Computed values

glassy SiO_x at x = 1.75 (Si40O70 structural model), reaction Si-O + H2 → Si-H + H-O of one molecule with one Si-O bond, at one 1.65 Å bond picked for a low transition state, with the attacked Si bonded to 3 O and 1 Si, and the leaving O to 2 Si at an angle of 135° to the bond by r2SCAN on r2SCAN+rVV10 geometries (remark: the same calculation in r2SCAN+rVV10 missed its lab check on reaction energies; the glass is a bond-switching model) → net reaction energy E_rxn (reference: molecule in vacuum and empty glass matrix, negative values favorable) 0.69 eV
θ-alumina, nearest-neighbor Vac(Al)–Hf(Al) pair, charge +1, spin 3/2, on the Al site with 4 O at a mean 1.77 Å and the Al site with 4 O at a mean 1.77 Å, about Cs symmetry, nucleus: O with 3 Al at 1.76 to 1.89 Å, 2.46 Å from the atom with the most spin, mean of 2 alike by r2SCAN on HSE06 geometries (remark: the ground state is unsure) → ¹⁷O C_Q 1.32 MHz, spin-up minus spin-down electron count in the atom's Voronoi cell 0.123 electrons
monoclinic gallium oxide, nearest-neighbor Vac(Ga)–N(O) pair, on the Ga site with 4 O neighbours at a mean 1.84 Å and the O site with 3 Ga neighbours at a mean 1.87 Å, net spin 0 μB at charge +2 and 1 μB at charge +1 by HSE06 + one-dimensional multiphonon theory (remark: one charge is never the lowest (negative U); the same atoms are lower as another defect; it has rearranged away from the named sites; the host also self-traps holes; the repulsion is overstated; depends on where the coupling is taken; such values missed their lab check badly, and real capture can be far faster) → hole-capture cross section of the +1 charge state at 300 K, direct multiphonon process 3.2e-22 cm², hole-capture cross section of the +1 charge state at 150 K, direct multiphonon process 4.2e-24 cm², hole-capture cross section of the +1 charge state at 450 K, direct multiphonon process 3.6e-21 cm², hole capture coefficient C_p at 300 K by direct multiphonon capture, initial charge state +1 1.9e-15 cm³/s, activation energy of the hole capture cross section near 300 K for charge state +1 0.16 eV
wurtzite AlN [P63mc], Ge on Al's site next to interstitial H, charge -1, spin 1/2, about Cs symmetry, nucleus: N with 3 Al at 1.85 to 1.89 Å and 1 Ge at 2.01 Å, 2.01 Å from the atom with the most spin, mean of 2 alike by r2SCAN on HSE06 geometries (remark: this charge is never the stable one; in a test radical the isotropic part was over 25% off the all-electron value) → isotropic hyperfine parameter A_iso of ¹⁴N 40.9 MHz, dipolar hyperfine coupling T of ¹⁴N (A∥ = A_iso + 2T) 4.57 MHz
amorphous phase of In-Ga-Zn-O with 2:1:2 cation stoichiometry, Zn atom (neighbours O at 1.90, 1.96 and 1.97 Å; H at 1.70 Å; nearest metal Zn at 2.66 Å; 1.7 Å from the defect) at an O vacancy with one H 2.3 Å away (charge -1; as H on metal; the missing O was bonded to 2 In and 1 Zn; the metals nearest to the vacant site are In at 1.6 Å, In at 1.8 Å, Zn at 2.3 Å, Zn at 2.8 Å and Zn at 3.3 Å) by r2SCAN ΔSCF (remark: not checked against measurements; a learned potential made the glass; metals trap two of the electrons, and in HSE06 such forms are almost never as stable as charge +1; without the cell's charged background, about 0.2 eV higher per unit of positive charge) → ΔE_B(Zn 2p) with respect to the pristine-film Zn average -0.04 eV
Si2N2O [Cmc21], Co on Si's site, charge -2, spin 3/2, about C1 symmetry, nucleus: N with 2 Si at 1.65 Å and 1 Co at 1.96 Å, 1.96 Å from the atom with the most spin, the lower in isotropic coupling's size of 2 such by DD-PBE0 on HSE06 geometries → isotropic hyperfine parameter A_iso of ¹⁴N 4.39 MHz, dipolar hyperfine coupling T of ¹⁴N (A∥ = A_iso + 2T) 0.74 MHz, spin-up minus spin-down electron count in the atom's Voronoi cell 0.050 electrons
hydroxylated (101) face of α-cristobalite SiO2 with 4.9 OH nm⁻² present as single silanols, band of the Si-O stretch of O bonded to Hf and Si (mixed with the bend of OH bonded to Hf and Si; one mode per cell) at the reacting site after the step O-HfCl3* + Me2NNH2 → O-HfCl2(NHNMe2)* + HCl (earlier: HfCl4 binds at O-H and loses Cl as HCl), 1.6 nm² cell by r2SCAN+rVV10 (remark: such values missed their lab check in r2SCAN+rVV10; the product may have lower forms) → harmonic vibrational wavenumber ν̃ 1060 cm-1, harmonic freq. (deuterated, H → D) 1051 cm-1
GaSb (F-43m) with Te on 3.12% of the Sb sites (5.5×10²⁰ cm⁻³), periodic array of neutral dopants, at the undoped r2SCAN+rVV10 lattice, no spin-orbit coupling by r2SCAN (remark: not checked against measurements) → ΔE_C on doping, lowest sublevel of the split edge -0.101 eV, spectral weight of the lowest CBM-derived level 83 %, energy shift on doping of the second-lowest component of the split conduction band minimum 0.084 eV, unfolding weight of the second CBM sublevel in order of increasing energy 16 %
dissociation of adsorbed Co(CH2CHCH2)(CO)3 into adsorbed Co(CH2CHCH)(CO)3 and H on Co/Si-terminated CoSi(100) with 20.5 preadsorbed Co atoms per nm², 1.56 nm² cell by optB88-vdW//rev-vdW-DF2 (remark: the same calculation in rev-vdW-DF2 missed its lab check on clean surfaces' barriers; an adsorbed state may be short-lived; it may split as it lands; DFT didn't follow the whole path) → forward activation barrier from the adsorbed reactant 0.94 eV
reaction Ru(CH2CHCHCH2)(PhEt)* → Ru(CH2CHCHCH)(PhEt)* + H* on Ru(0001) precovered with 5.0 O per nm², 1.59 nm² cell, PhEt: ethylbenzene by rev-vdW-DF2 (remark: this method missed its lab check on clean surfaces' barriers) → saddle-point energy with respect to the gaseous reactant -2.04 eV, change in transition-state energy from the clean surface, with both energies relative to the gas 1.03 eV
diamond cubic Si [Fd-3m], Au on Si's site next to interstitial F, in its lowest form at each charge by HSE06 → change in charged-state formation energy at E_F = VBM, q = +1, hydrostatic ΔV/V = -1.5% 141 meV, change in charged-state formation energy at E_F = VBM, q = +1, hydrostatic ΔV/V = +1.5% -140 meV, E_form(ε = -1%) − E_form(ε = 0), uniaxial σ ∥ [110], q = +1, E_F = E_V, lowest-energy orientation 36 meV, E_form(ε = +1%) − E_form(ε = 0), uniaxial σ ∥ [110], q = +1, E_F = E_V, lowest-energy orientation -88 meV
pristine RuO2(110), ordered monolayer of the sulfonic acid C4H10O3S (R-SO3H → RSO3* + H*, R = butyl, H* on a surface anion), 5.1 molecules per nm², 2 per cell by BEEF-vdW on rev-vdW-DF2 geometries (remark: not checked against measurements; r2SCAN+rVV10's magnetism here may be an artefact) → substrate workfunction (WF) before SAM deposition 5.78 eV
ditungsten carbide [P-31m], dissolved Na, rich limits set by the pure elements or spontaneous vacancies, ignoring other compounds by optB86b-vdW on r2SCAN geometries (remark: not checked against measurements) → Q_int (equilibrium, W-rich, from the most stable site) 5.82 eV, Q_int (equilibrium, C-rich, from the most stable site) 5.90 eV
amorphous In-Ga-Zn oxide (In:Ga:Zn = 1:3:2), O atom (bonded to 1 Ga and 3 Zn; 2.95 Å from the defect) at an O vacancy holding one H (charge -1; as H on metal; the missing O was bonded to 2 Ga and 1 Zn; nearest metals Ga at 1.5 Å, Ga at 1.6 Å, Zn at 2.0 Å, Ga at 3.5 Å and Zn at 3.5 Å) by r2SCAN (remark: not checked against measurements; a learned potential made the glass; metals trap two of the electrons, and in HSE06 such forms are almost never as stable as charge +1; without the cell's charged background, about 0.2 eV higher per unit of positive charge; with the core hole its sign may differ) → initial-state ΔBE(O 1s) vs. the O mean in the defect-free film -0.64 eV, initial-state chemical shift of the O 1s XPS binding energy from the same atom's defect-free value -0.28 eV
(0001) surface of β-Si3N4 bearing 6.0 NH2 and 6.0 NH per square nanometer, band of the Si-N stretch of NH2 bonded to Hf and Si (the lower in wavenumber of 2 such; 2 modes per cell) at the reacting site before the step N-HfCl2(NH2)* + NH3 → N-HfCl(NH2)2* + HCl (earlier: HfCl4 binds at N-H and loses Cl as HCl, then NH3 replaces the grafted group's Cl with NH2, releasing HCl), 1.5 nm² cell by r2SCAN+rVV10 (remark: not checked against measurements; less sure, as it couples to atoms that were held) → IR band intensity per simulation cell (electric field along the surface normal) 2.5 km/mol
Pt(111)/w-AlN(0001)/Pt(111) capacitor in short circuit, 8 cation planes thick, fcc Pt strained to fit the film, abrupt single-domain model, with 1/3 N added for each outermost cation at its top interface, polarized away from the top interface by TASK on r2SCAN+rVV10 geometries (remark: not checked against measurements; an electrode reconstructed) → E_⊥ in the film (normal to the film plane, negative if opposing P) 5.8 MV/cm
cubic yttrium oxide [Ia-3], Ni(i), in the lowest form on its migration path by r2SCAN (remark: the supercell may bias an open shell's anisotropy; not checked against measurements) → lowest eigenvalue of the elastic dipole tensor in charge state +2, with the Fermi level at the VBM (positive for lattice expansion) 2.8 eV, second-largest principal value of the elastic dipole tensor P_ij at q = +2 with the Fermi level at the valence band edge (positive sign for expansion) 2.8 eV, maximum principal elastic dipole, charge +2, E_F − E_VBM = 0 (positive for expansion) 9.7 eV
an intermediate of the gas-phase ligand exchange WHF5 + BH3 → WH2F4 + BH2F, singlet, with both the old and the new bonds by r2SCAN-D4//ωB97X-D3(BJ) (remark: not checked against measurements) → H_rel (298 K, separated reactants as zero) -108.6 kJ/mol
short-circuited capacitor of monoclinic P21/c ZrO2 (001) between O-terminated RuO2(100) electrodes, 8 cation planes thick, clamped to the polar phase's lattice, twofold axis a along the polar phase's long axis, rutile RuO2 strained to fit the film, abrupt single-domain model by PBEsol on r2SCAN+rVV10 geometries (remark: not checked against measurements; an electrode reconstructed) → abs(E_z) in the film 0.0 MV/cm
Al7BN8 [Cm], K(i), an ordered alloy by HSE06 (remark: a lower state may be missing; the guest may have taken a host atom's site; the carriers may be the host's own; a further charge may be stable; this method missed its lab check) → lower end of the stable charge-state range 0.00 e
gaseous Sn(OMe)4, name: tetramethoxotin by binary-encounter-Bethe (BEB) theory on G0W0 levels//ωB97X-D3(BJ) (remark: not checked against measurements) → total EI cross section (12 eV) 0.541 Å², total EI cross section (15 eV) 2.34 Å², total EI cross section (20 eV) 7.03 Å², total EI cross section (30 eV) 14.2 Å², total EI cross section (50 eV) 20.7 Å², total EI cross section (70 eV) 22.5 Å²
clean monoclinic ZrO2(001) surface, etch step *OH + *OH → *O + H2O(g) (H2O forming from OH and a neighbouring OH; once the site has reacted with 2 HF), 1.07 nm² cell by r2SCAN+rVV10 (remark: the surface is metastable, as it has a lower form; so low a frequency is only rough) → lower limit of the transition-state imaginary vibrational frequency 85 cm-1
MeOH adsorbed on bare anatase TiO2(001), coverage 0.78 per nm², reacted: split into CH3O (on Ti) and H (on O), 1 O-H bond opened by RPBE-D3//r2SCAN+rVV10 (remark: the real surface's reconstruction is left out; the surface is metastable, as it has a lower form; other products may be lower) → energy of reactive adsorption from the gas phase, negative for exothermic adsorption -1.98 eV
a-In-Ga-O (cation ratio In:Ga = 1:1), O atom (bonded to 1 In and 3 Ga; 3.21 Å from the defect) at an O vacancy holding one H (charge -1; as H on metal; the missing O was bonded to 3 In and 1 Ga; nearest metals Ga at 1.7 Å, In at 2.0 Å, In at 2.4 Å, In at 2.7 Å and In at 2.9 Å) by r2SCAN (remark: such values missed their lab check; a learned potential made the glass; the structure isn't a minimum in HSE06; it may ionize in a larger cell; metals trap two of the electrons, and in HSE06 such forms are almost never as stable as charge +1) → oxygen-17 quadrupolar coupling C_Q -2.76 MHz, η (EFG) 0.60
amorphous InGaZnO4 (cooled at 270 K/ps), O atom (bonded to 3 Ga; 3.20 Å from the defect) at interstitial H (charge +1; as a hydroxyl; nearest metals Zn at 2.3 Å, Zn at 2.6 Å, In at 2.7 Å, Ga at 2.7 Å and Zn at 2.7 Å) by r2SCAN (remark: not checked against measurements; a learned potential made the glass; without the cell's charged background, about 0.2 eV higher per unit of positive charge; with the core hole its sign may differ) → initial-state ΔBE(O 1s) vs. the O mean in the defect-free film 0.39 eV, initial-state chemical shift of the O 1s XPS binding energy from the same atom's defect-free value 0.30 eV
surface reaction SiI2CH3_ads → SiICH3_ads + I_ads on C54-type TiSi2(131) terminated by both Si and Ti atoms (axis convention a < b < c) by RPBE//rev-vdW-DF2 (remark: not checked against measurements) → Δ_rE for separately adsorbed species -0.36 eV
N on Si's site near the interface of pseudomorphic Si0.75Ge0.25 on Si(001), 0.3 Å into the Si from interface 1, at a site bonded to 4 Si by HISS (remark: one site in one model; the same calculation in HSE06 missed its lab check) → effective correlation energy U for defect charge q = 0 0.76 eV
otherwise H-saturated 2×1 Si0.75Ge0.25(001) surface, band of the Si-Si stretch of SiH3 bonded to Si (mixed with the motion of the slab's own bonds; 2 modes per cell) at the reacting site after the step Si2H6(g) → SiH3* + SiH3* (at the two atoms of one dimer (bare Si and bare Si)), 2.4 nm² cell by rev-vdW-DF2 (remark: the product may have lower forms) → intensity-weighted mean harmonic frequency 450 cm-1
4H-silicon carbide, nearest-neighbor C(i)–Sc(Si) pair, 4H polytype, charge 0, spin 1/2, on the quasi-cubic site of Si, about Cs symmetry, nucleus: Sc with 6 C at 2.09 to 2.61 Å, part of the defect, 2.34 Å from the atom with the most spin by HSE06 (remark: not checked against measurements) → C_Q(⁴⁵Sc) -31.5 MHz, quadrupole asymmetry parameter 0.71
additional tungsten atom in the amorphous Al3O3N matrix, charge 0, mean over cells by DD-PBE0 on r2SCAN geometries (remark: not checked against measurements; a learned potential made the glass; charge or spin leaves the guest in some cells; an electronic state is unsure; a lower path may be missing) → E_m (10 Å, from lowest-energy site) 4.38 eV
reaction Si3H8* → SiH3SiHSiH3* + H* on Si-terminated CoSi2(111) precovered with 3.4 (EtCp) per nm², 1.49 nm² cell by optB88-vdW//rev-vdW-DF2 (remark: the same calculation in rev-vdW-DF2 missed its lab check on clean surfaces' barriers; the layer has a lower arrangement that the search missed) → forward activation barrier from the adsorbed reactant 1.98 eV, saddle-point energy with respect to the gaseous reactant 1.35 eV
monoclinic hafnium oxide [P21/c], nearest-neighbor Zr(Hf)–Ti(Hf) pair, charge +1, spin 1/2, about C1 symmetry, nucleus: Ti with 7 O at 1.88 to 2.24 Å, part of the defect, 2.06 Å from the atom with the most spin by DD-PBE0 on HSE06 geometries (remark: transition-metal guests' couplings missed their lab check; the orbital term is left out, and may be large) → ⁴⁷Ti anisotropic hyperfine coupling b (A∥ = a + 2b) -0.28 MHz